First-principles data

According to PBEsol, Ag2InScF6 in Fm-3m (remark: doubtful: the gap is so narrow that the bands may be inverted) has a harmonic mean of the directional hole effective masses of 1.702 m0.
According to PBEsol, AgAuS in Cmcm has a harmonic mean of the directional hole effective masses of 0.120 m0.
According to LDA, Cd2ZnTe3 in Imm2 has a harmonic mean of the directional hole effective masses of 0.162 m0.
According to PBE+D3(BJ), BiSbSe4 in Cmcm (remark: doubtful: the gap is so narrow that the bands may be inverted) has a harmonic mean of the directional hole effective masses of 0.831 m0.
According to PBE, LiBiO2 in R-3m has a harmonic mean of the directional hole effective masses of 1.239 m0.
According to revPBE+D3(BJ), MgGeO3 in C2/m (biaxially strained by -1% in the (001) plane) has a harmonic mean of the directional hole effective masses of 2.916 m0.
At the PBE+D3 level, SrCaSn2O6 in Fm-3m (at 7.5 GPa) shows a harmonic mean of the directional hole effective masses of 1.014 m0.
At the PBEsol level, ZrTiO4 in Pnc2 (remark: doubtful) shows a harmonic mean of the directional hole effective masses of 2.915 m0.